SiBCN (amorphous, 8 at% H, model formula Si$_{28}$B$_{24}$N$_{54}$C$_8$H$_{10}$), reaction B-N + CH3OH → B-OCH3 + H-N of one molecule with one B-N bond, at one 1.44 Å bond picked as typical, with the attacked B bonded to 2 N and 1 C, and the leaving N to 2 B and 1 Si at angles of 117° and 121° to the bond
functional: PBE0-D3(BJ) on r2SCAN+rVV10 geometries
remark: the glass is a bond-switching model; this glass's gap and easiest reactions may be those of defects
computed band gap at Γ of the host cell before the molecule is added: 3.94 eV
computed Γ–Γ gap of the periodic cell at the reactant-complex geometry: 4.02 eV

amorphous InGaZnO4, reaction Zn-O + HBr → Zn-Br + H-O of one molecule with one Zn-O bond, at one 1.98 Å bond picked as typical, with the attacked Zn bonded to 4 O, and the leaving O to 3 Zn and 1 In at angles of 86°, 109° and 114° to the bond
functional: PBE0-D3(BJ) on r2SCAN+rVV10 geometries
remark: a learned potential made the glass
computed band gap at Γ of the host cell before the molecule is added: 3.24 eV

amorphous-phase HfSiO$_4$, reaction Hf-O + CH3OH → Hf-OCH3 + H-O of one molecule with one Hf-O bond, at one 2.19 Å bond picked as typical, with the attacked Hf bonded to 7 O, and the leaving O to 1 Si and 2 Hf at angles of 87° and 136° to the bond
functional: PBE0-D3(BJ) on r2SCAN+rVV10 geometries
remark: a learned potential made the glass
computed band gap at Γ of the host cell before the molecule is added: 6.72 eV
computed Γ–Γ gap of the periodic cell at the reactant-complex geometry: 6.81 eV

amorphous SiO2 of low density, reaction Si-O + NH3 → Si-NH2 + H-O of one molecule with one Si-O bond, at one 1.61 Å bond picked as typical, with the attacked Si bonded to 4 O, and the leaving O to 2 Si at an angle of 146° to the bond
functional: PBE0-D3(BJ) on r2SCAN+rVV10 geometries
remark: the glass is a bond-switching model; the starting state may be no true minimum
computed Γ–Γ gap of the periodic cell at the reactant-complex geometry: 6.63 eV